Q: What does r²SCAN give for WGeO4 (P4/mmm)?
A: The DOS within ~0.2 eV of E_F is 0.547 states/eV per atom.

Task: estimate the HSE result for Cd2Zr3O8 (#12) (under biaxial strain of +1.5% in the (010) plane).
Answer: a 10.86 Å, cell length b 6.384 Å, c lattice constant 5.612 Å, D_calc 5.503 g/cm^3, average nearest-neighbor distance 2.107 Å and shortest O–neighbor distance in the first coordination shell 2.050 Å

Q: What does r²SCAN give for Nb3B4 (#71)?
A: The B_0 is 283 GPa.

Task: estimate the HSE result for Ni2AgCu5 (C2/m) (+2% biaxial strain in the (010) plane).
Answer: DOS within ~0.2 eV of E_F 0.258 states/eV per atom, degree of spin polarisation around E_F -13.37 % and maximum local spin moment 0.884 μ_B